Computed values

The reaction Ga(CH3)2* + H* → GaCH3* + CH4(g) (elimination from an adsorbed fragment; the group's CH3 leaves with the other site's H, and its Ga atom bonds to that site) at two bonded surface atoms (Si-Ga(CH3)2 and Si-H) on otherwise hydrogen-covered (110) surface of silicon (1.25 nm² cell) was studied in r²SCAN+rVV10 (remark: its k-points omit Γ, so the gap may be too wide), where its slab LUMO energy relative to vacuum after the reaction step (any gaseous product removed) equals -2.88 eV.
The reaction O-Si(SiCl3)Cl2* + OH → O-Si(SiCl3)Cl(OH)* + Cl (ligand's substitution by a radical; following O-H* + Si2Cl6 → O-Si(SiCl3)Cl2* + HCl; the grafted Si is bonded to one O of the surface; SiCl3 = trichlorosilyl) on α-cristobalite SiO2(101) with 4.9 single silanols per nm² (1.63 nm² cell) was studied in HSE06-D3(BJ)//r²SCAN+rVV10, where its slab LUMO energy relative to vacuum after the reaction step (any gaseous product removed) equals -1.26 eV.